Simulation summary

Calculations on RuRh$_9$Pt$_2$ intermetallic (space group P4/mmm, No. 123) with r2SCAN yield a resistivity times mean free path along worst axis of 5.95 ×10⁻¹⁶ Ω m².
Calculations on Sr$_6$ZnRu$_2$O$_{12}$ (strontium zinc ruthenium oxide) (space group C2/m, No. 12) with r2SCAN yield a log moment slope with log volume of 0.36 and a hydrostatic bulk modulus of 123 GPa.
With r2SCAN+rVV10, we obtain for MnSnS$_4$ (manganese tin sulfide) (space group P2/m, No. 10) an elastic constant (C44) of 7.9 GPa, an elastic constant (C55) of 10.2 GPa, an elastic constant (C66) of 52.4 GPa, an elastic constant (C15) of 4.2 GPa, an elastic constant (C25) of -3.8 GPa and an elastic constant (C35) of 0.6 GPa.
Calculations on Mg2Rh3Al5 (space group C2/c) with r2SCAN yield a unscreened plasma energy of free electrons of 3.18 eV, a least unscreened plasma energy over polarisations of 2.62 eV, a lowest plasmon of 17.53 eV, a plasmonic quality −ε1/ε2 at 633 nm of 0.12, a sunlight absorbed by an opaque piece of 41 % and a daylight through a 10 nm film of 28 %.
With r2SCAN, we obtain for Sr$_2$BiScO$_6$ (strontium bismuth scandium oxide) (space group R$\bar{3}$, No. 148) an electron mass (in the ab plane) of 0.64 m_e and an electron mass (along c) of 0.70 m_e.
With r2SCAN shifted to the HSE06 gap, we obtain for CeRhSi (space group Pnma) a refractive index at long wavelengths of 7.85, an electronic permittivity of 61.7, a refractive index at 589 nm of 3.61, a birefringence at long wavelengths of 0.824, a birefringence at 589 nm of 1.069 and an onset of direct absorption at 1 per μm of 0.36 eV.
With r2SCAN, we obtain for Ba$_2$Ag$_{15}$Sn$_2$ intermetallic (space group R$\bar{3}$m, No. 166) a width of hyperbolic range of 0.00 eV and a mean interband ε2 from 800 to 2500 nm of 54.
With r2SCAN, we obtain for RaU$_2$O$_7$ (radium uranium oxide) (space group I4$_1$/amd, No. 141) a formation energy of -3.37 eV/atom.
Calculations on Ti2Fe2RuIrGa2 (space group P-4m2) with r2SCAN yield a site moments (Ru) of 0.03 μB.
With r2SCAN shifted to the HSE06 gap, we obtain for NaCm(SO4)2 (space group P-1) a refractive index at long wavelengths of 1.64, an electronic permittivity of 2.70, a refractive index at 589 nm of 1.66, a birefringence at long wavelengths of 0.035, a birefringence at 589 nm of 0.036 and a Abbe number of 85.
With r2SCAN, we obtain for CaZn$_2$GaSi (calcium zinc gallium silicide) (space group I$\bar{4}$m2, No. 119) a field gradient Vzz (Ca) of 1.38 ×10²¹ V/m², a field gradient's asymmetry (Ca) of 0.00, a quadrupole coupling size (Ca) of 1.36 MHz, a highest NQR line (Ca) of 0.292 MHz, a field gradient Vzz (Zn) of -4.95 ×10²¹ V/m² and a field gradient's asymmetry (Zn) of 0.01.
With r2SCAN+rVV10, we obtain for Ba$_6$Pt$_2$IBr$_3$ (space group C2/m, No. 12) an electrons per atom (filled shells, Br 4p) of 5.8 and a band centre from the Fermi level (filled shells, Br 4p) of -5.77 eV.
Calculations on CsPbHoCl6 (space group P312) with r2SCAN+rVV10 yield a nearest neighbours (Ho–Cl) of 2.63 Å, a nearest neighbours (Pb–Cl) of 2.88 Å and a nearest neighbours (Cs–Cl) of 3.43 Å.
Calculations on magnesium molybdate (MgMoO$_4$) (space group P2/c, No. 13) with r2SCAN + SOC yield a valence spin splitting of 0.00 meV, a valence spin splitting coefficient α of 0.00 eV Å, a conduction spin splitting of 0.00 meV and a conduction spin splitting coefficient α of 0.00 eV Å.
With r2SCAN, we obtain for Ca$_3$Ag$_2$Ge$_3$ (calcium silver germanide) (space group Cmcm, No. 63) a unscreened plasma energy of free electrons of 3.15 eV, a least unscreened plasma energy over polarisations of 2.34 eV, a lowest plasmon of 12.95 eV, a sunlight absorbed by an opaque piece of 53 %, a daylight through a 10 nm film of 26 % and a width of hyperbolic range of 0.00 eV.
Calculations on Ba$_3$Sc$_2$AmO$_9$ (barium scandium americium oxide) (space group P$\bar{3}$m1, No. 164) with r2SCAN yield a mean Bader basin volume (Ba) of 22.6 Å³, a mean Bader basin volume (Sc) of 8.3 Å³, a mean Bader basin volume (Am) of 13.1 Å³ and a mean Bader basin volume (O) of 13.8 Å³.
With r2SCAN+rVV10, we obtain for K$_2$HgZnBr$_6$ (potassium mercury zinc bromide) (space group R3, No. 146) a mean Bader basin volume (K) of 23.0 Å³, a mean Bader basin volume (Hg) of 26.6 Å³, a mean Bader basin volume (Zn) of 14.9 Å³ and a mean Bader basin volume (Br) of 39.5 Å³.
With r2SCAN+U, we obtain for Ba$_3$CeNi$_2$O$_8$ (barium cerium nickel oxide) (space group P$\bar{3}$m1, No. 164) a hole mass (in the ab plane) of 6.7 m_e and a hole mass (along c) of 6.2 m_e.
Calculations on Ag$_2$MnGeS$_4$ (space group I$\bar{4}$2m, No. 121) with r2SCAN + SOC yield a magnetic anisotropy constant of 0.0016 MJ/m³ and a magnetic anisotropy energy of 0.0018 meV per magnetic atom.
With r2SCAN+rVV10, we obtain for C$_8$H$_6$Br$_4$ (space group P$\bar{1}$, No. 2) an electrons per atom (filled shells, C 2p) of 3.1, an electrons per atom (filled shells, H 1s) of 0.7, a band centre from the valence band top (filled shells, H 1s) of -5.84 eV, an electrons per atom (filled shells, Br 4p) of 5.1 and a band centre from the valence band top (filled shells, Br 4p) of -2.03 eV.
With r2SCAN, we obtain for Mg$_2$In intermetallic (space group P$\bar{1}$, No. 2) an absorption of a small sphere in water (400 to 700 nm) of 5.8 μm²/μm³ and an absorption of a small sphere in water (700 to 1350 nm) of 1.9 μm²/μm³.
With r2SCAN, we obtain for Yb$_2$Co$_3$Ga$_9$ intermetallic (space group Cmcm, No. 63) a plasma frequency of 2.59 eV, a rms Fermi velocity of 2.48 ×10⁵ m/s, a resistivity times mean free path of 19.8 ×10⁻¹⁶ Ω m², a lowest plasma frequency of 1.86 eV, a highest plasma frequency of 2.99 eV and a resistivity times mean free path along best axis of 15.7 ×10⁻¹⁶ Ω m².
With HSE06, we obtain for Rb$_3$NaNp$_2$Se$_6$ (rubidium sodium neptunium selenide) (space group C2/m, No. 12) a calculated least direct gap of 2.49 eV.
With r2SCAN+rVV10 shifted to the HSE06 gap, we obtain for Fr$_2$Tl$_3$Cl$_5$ (francium thallium chloride) (space group C2/m, No. 12) an onset of direct absorption at 1 per μm of 3.84 eV, a calculated onset above band gap of 0.04 eV, an onset of direct absorption at 10 per μm of 4.62 eV, a direct absorption at 589 nm of 0.00 per μm and an efficiency of an ideal solar cell 0.5 μm thick by direct absorption of 0.2 %.